transition-state theory on RPBE//r2SCAN+rVV10 run on clean α-quartz SiO2(0001) with siloxane-bridge termination, etch step (*O)2SiF2 + HF(g) + H2O(g) → (*O)SiF3 + *OH + H2O(g) (HF breaking the Si-O back bond, with H2O as the proton's relay; once the site has reacted with 2 HF), 1.44 nm² supercell (remark: r2SCAN+rVV10 missed its lab check on barriers) finished: log10 of the rate constant of crossing the barrier in s⁻¹ (from the adsorbed state, 25 °C) = -1.0
DFT-r2SCAN run on AlN (P63mc), H on N's site at the threading edge (a-type) dislocation, Burgers vector 1/3⟨11-20⟩, line along [0001], glide plane (1-100), core structure: 4 ring, one defect per 10.0 Å of line finished: distance from H to its nearest atom (at the core, charge 0) = 1.63 Å, Löwdin charge of H (at the core, charge 0) = -0.21 e, distance of its best site from the core's centre (charge 0) = 1.4 Å, excess Voronoi volume of its best site in the clean core (charge 0) = -3.2 %